According to DFT-r2SCAN, fluorine interstitial (F_i) in low-density amorphous InGaZnO4, density 5.53 g/cc (charge -1, as a fluoride ion, with F bonded to Zn at 1.97 Å, In at 2.29 Å, Zn at 2.38 Å) (remark: a learned potential made the glass) has a highest harmonic vibrational frequency of the defect atoms (host fixed) of 376 cm-1 and a Bader charge q_Bader of that F of -0.79 e.